DFT results

Task: estimate the r2SCAN+rVV10 result for a cubic HfO2 (111) slab model (space group P-43m, 5 cation layers, no substrate) (at -1.5% biaxial strain, bare, held to its symmetry) (remark: not checked against measurements; keeps its phase only while its symmetry is held).
Answer: mean bond distance from O to its 3 nearest-neighbor cations at the surface the polarization points toward 2.19 Å, ⟨q_Bader⟩ of O_3c at the positive polar surface -1.34 e, mean bond distance from O to its 4 nearest-neighbor cations at the surface the polarization points toward 2.17 Å and ⟨q_Bader⟩ of O_4c at the positive polar surface -1.34 e

Task: estimate the r2SCAN+rVV10 result for a free-standing (110) slab of monoclinic (P21/c) Hf0.5Zr0.5O2 with 8 cation layers (Hf planes alternating with Zr planes, H2O coverage: 4 per 38 Å² cell on each face) (remark: not checked against measurements; some molecules are loosely bound and turn easily; sensitive to the arrangement of H).
Answer: ⟨M–O⟩ bond length of 3-coordinated O at the higher-vacuum-level termination 2.08 Å, mean QTAIM charge of O coordinated by 3 cations at the surface with the higher vacuum level -1.30 e, average cation–OH bond length for OH coordinated to 1 cation on the higher-vacuum-level face 2.14 Å, average net Bader charge of OH with 1 cation neighbor at the higher-vacuum-level surface -0.70 e, avg. bond length of OH bound to 2 cations (higher-E_vac face) 2.15 Å and average net Bader charge of OH with 2 cation neighbors at the higher-vacuum-level surface -0.69 e